Computed values

a photodiode's simulation (drift-diffusion, with HSE06's gap and AMSET on r2SCAN's bands) run on delafossite ScCuO2 [R-3m] finished: bandwidth-efficiency product = 0.00 GHz, quantum efficiency at 355 nm = 0.00 %
a photodiode's simulation (drift-diffusion, with HSE06's gap and carriers and r2SCAN+rVV10's spectrum) run on tetragonal InAgS2 finished: bandwidth-efficiency product = 0.00 GHz
a photodiode's simulation (drift-diffusion, with HSE06's gap and AMSET on r2SCAN's bands) run on 24R-SiC [R3m] finished: bandwidth-efficiency product = 0.00 GHz, quantum efficiency at 670 nm = 0.00 %
a photodiode's simulation (drift-diffusion, with HSE06's gap and carriers and r2SCAN's spectrum) run on gallium selenide Ga6Se7 [P2_1/m] finished: bandwidth-efficiency product = 0.00 GHz, quantum efficiency at 850 nm = 0.00 %
a photodiode's simulation (drift-diffusion, with HSE06's gap and carriers and r2SCAN's spectrum) run on Cd4ZnS5 [R3m] finished: bandwidth-efficiency product = 0.00 GHz, quantum efficiency at 850 nm = 0.00 %
a photodiode's simulation (drift-diffusion, with HSE06's gap and AMSET on r2SCAN's bands) run on ZrSeS [P3m1] finished: bandwidth-efficiency product = 0.00 GHz, quantum efficiency at 780 nm = 0.00 %
a photodiode's simulation (drift-diffusion, with HSE06's gap and AMSET on r2SCAN's bands) run on scheelite-type WBaO4 finished: bandwidth-efficiency product = 0.00 GHz, quantum efficiency at 355 nm = 0.00 %
a photodiode's simulation (drift-diffusion, with HSE06's gap and carriers and r2SCAN's spectrum) run on zinc beryllium oxide Zn3BeO4 [I-42m] finished: bandwidth-efficiency product = 0.00 GHz, quantum efficiency at 980 nm = 0.00 %
a photodiode's simulation (drift-diffusion, with HSE06's gap and AMSET on r2SCAN's bands) run on RbSb2Se4 [P-1] finished: bandwidth-efficiency product = 0.00 GHz, quantum efficiency at 780 nm = 0.00 %
a photodiode's simulation (drift-diffusion, with HSE06's gap and carriers and r2SCAN+rVV10's spectrum) run on CdSbS2Br [C2/m] finished: bandwidth-efficiency product = 0.00 GHz
a photodiode's simulation (drift-diffusion, with HSE06's gap and carriers and r2SCAN's spectrum) run on NaSi2N3 [Cmc2_1] finished: bandwidth-efficiency product = 0.00 GHz, quantum efficiency at 940 nm = 0.00 %
a photodiode's simulation (drift-diffusion, with HSE06's gap and carriers and r2SCAN+rVV10's spectrum) run on zirconium selenide ZrSe3 [P2_1/m] finished: bandwidth-efficiency product = 0.00 GHz
a photodiode's simulation (drift-diffusion, with HSE06's gap and carriers and r2SCAN+rVV10's spectrum) run on CaB2C2 [I4/mcm] finished: bandwidth-efficiency product = 0.00 GHz, quantum efficiency at 850 nm = 0.00 %
a photodiode's simulation (drift-diffusion, with HSE06's gap and AMSET on r2SCAN's bands) run on barium zinc oxide Ba3ZnO4 [R-3c] finished: bandwidth-efficiency product = 0.00 GHz, quantum efficiency at 355 nm = 0.00 %
a photodiode's simulation (drift-diffusion, with HSE06's gap and carriers and r2SCAN+rVV10's spectrum) run on I-WCu2Se4 finished: bandwidth-efficiency product = 0.00 GHz
a photodiode's simulation (drift-diffusion, with HSE06's gap and AMSET on r2SCAN's bands) run on metamunirite (VNaO3) finished: bandwidth-efficiency product = 0.00 GHz, quantum efficiency at 266 nm = 0.00 %
a photodiode's simulation (drift-diffusion, with HSE06's gap and AMSET on r2SCAN's bands) run on alpha-Hf2O9P2 finished: bandwidth-efficiency product = 0.00 GHz, quantum efficiency at 248 nm = 0.00 %
a photodiode's simulation (drift-diffusion, with HSE06's gap and AMSET on r2SCAN's bands) run on BaSi4O9 [P321] finished: bandwidth-efficiency product = 0.00 GHz, quantum efficiency at 193 nm = 0.00 %
a photodiode's simulation (drift-diffusion, with HSE06's gap and AMSET on r2SCAN's bands) run on cubic AlLaO3 finished: bandwidth-efficiency product = 0.00 GHz, quantum efficiency at 266 nm = 0.00 %
a photodiode's simulation (drift-diffusion, with HSE06's gap and AMSET on r2SCAN's bands) run on Mg2CdS3 [Fdd2] finished: bandwidth-efficiency product = 0.00 GHz, quantum efficiency at 470 nm = 0.00 %
a photodiode's simulation (drift-diffusion, with HSE06's gap and carriers and r2SCAN's spectrum) run on potassium copper thorium sulfide K2Cu2ThS4 [C2/m] finished: bandwidth-efficiency product = 0.00 GHz, quantum efficiency at 850 nm = 0.00 %
a photodiode's simulation (drift-diffusion, with HSE06's gap and AMSET on r2SCAN's bands) run on Sr2ZnS3 [Pnma] finished: bandwidth-efficiency product = 0.00 GHz, quantum efficiency at 470 nm = 0.00 %
a photodiode's simulation (drift-diffusion, with HSE06's gap and AMSET on r2SCAN's bands) run on strontium zirconium oxide SrZrO3 [Pnma] finished: bandwidth-efficiency product = 0.00 GHz, quantum efficiency at 248 nm = 0.00 %
a photodiode's simulation (drift-diffusion, with HSE06's gap and AMSET on r2SCAN's bands) run on strontium thorium oxide Sr2ThO4 [Pbam] finished: bandwidth-efficiency product = 0.00 GHz, quantum efficiency at 266 nm = 0.00 %